Computed values

1. cyclo[C(CH2CH3)CH2CH2CHCH]* on Rh(111): rev-vdW-DF2 shortest adsorbate-to-substrate C–Rh bond distance 2.10 Å, max. C-C bond length (adsorbate) 1.54 Å